* HfZr2B6 (space group P-31m): HISS density of states within about 0.4 eV of the Fermi energy 0.081 states/eV per atom
* L12 Pt3Sn (space group Pm-3m), Cu substituting for Sn, 1 in 8: vdW-DF2 density of states within about 0.4 eV of the Fermi energy 0.616 states/eV per atom
* Sr₂NiGe₂ (space group C2/m, No. 12), V_{Sr}× (8-fold site), 30-site supercell: HSE06 density of states within about 0.4 eV of the Fermi energy 0.493 states/eV per atom
* RuIr₃Co₃ (space group P6₃/m, No. 176), Cu_{Ru}, 1 out of 4: HSE06 density of states within about 0.4 eV of the Fermi energy 0.426 states/eV per atom, spin polarization near EF 11.33 %, largest on-site spin moment 2.283 μ_B